Computed values

wurtzite gallium nitride [P6₃mc], In-Ca pair (In_Ga–Ca_Ga), charge 0, spin 1/2, about C1 symmetry, nucleus: Ca with 4 N at 2.20 to 2.26 Å, part of the defect, 2.26 Å from the atom with the most spin
functional: DD-PBE0 on HSE06 geometries
⁴³Ca quadrupolar coupling constant CQ: -3.57 MHz
atomic spin population (Voronoi partitioning): 0.040 electrons

bare (1̄11) surface of monoclinic ZrO₂, F atom (bonded to C; one of 3 alike) of intact adsorbed CF4, at a coverage of 0.75/nm²
functional: HSE06 ΔSCF on r²SCAN+rVV10 geometries
remark: not checked against measurements
EB(F 1s) − EB(F 1s, F bonded to C in CF₄ gas): -0.24 eV

the reaction N2H4* → NH2NH* + H* on Ru(0001) precovered with 1.9 (MeCp) per nm², 1.59 nm² cell
functional: harmonic transition-state theory on RPBE//rev-vdW-DF2
log10(kf/s⁻¹) at 200 °C: 5.3
log10(kf/s⁻¹) at 300 °C: 6.6
log10(kf/s⁻¹) at 400 °C: 7.5
log10 kb (s⁻¹ per site, unit coverages) at 300 °C: 2.4

Si(OEt)4 adsorbed on a free monolayer of WSe2, molecular adsorption, coverage 0.66 nm⁻²
functional: r²SCAN+rVV10
min. nonbonded d(O···Se), O in adsorbate, Se in surface: 3.31 Å

beta-Ga2O3 [C2/m], Be on Ga's site next to Li on Ga's site, charge 0, spin 1/2, on the Ga site with 4 O at a mean 1.84 Å and the Ga site with 4 O at a mean 1.84 Å, about C1 symmetry
functional: r²SCAN on HSE06 geometries
total spin population on the Be atoms: 0.00 electrons
total spin population on the Ga atoms: -0.02 electrons
total spin population on the Li atoms: 0.00 electrons
total spin population on the O atoms: 1.03 electrons

α-alumina [R3̄c], vacancy-Ga pair (V_O–Ga_Al), charge +1, spin 1/2, about C1 symmetry, nucleus: O with 3 Al at 1.85 to 1.98 Å and 1 Ga at 2.03 Å, 2.03 Å from the atom with the most spin
functional: PBEsol on HSE06 geometries
remark: this charge is never the stable one
isotropic hyperfine interaction with the oxygen-17 nucleus: -20.8 MHz
¹⁷O anisotropic HFCC A_aniso (A∥ = A_iso + 2A_aniso): -7.93 MHz
eQV_zz/h at the ¹⁷O nucleus: 1.88 MHz
atomic spin population (Voronoi partitioning): 0.053 electrons

HCOOH on Cl/Ir(111) at an Cl precoverage of 7.8 atoms/nm², cell cross-section 1.03 nm^2
functional: optB88-vdW//rev-vdW-DF2
remark: the same calculation in rev-vdW-DF2 missed its lab check on clean surfaces; the search may have missed a lower arrangement of the layer; it binds differently on the clean surface
change in adsorption energy relative to the clean surface (positive = weaker binding): 0.40 eV

Ge(110) covered by 1 ML H (one per top Ge atom), etch step F(g) → F (on the site's own Ge), with the surface's Ge-Ge parted (the first reaction of F• near the Ge-Ge chain bond of (*Ge)(*GeH)GeF2; once the site has reacted with 1 HF), 1.36 nm^2 surface supercell
functional: r²SCAN+rVV10
bond length of the newly formed Ge–F bond in the product state: 1.73 Å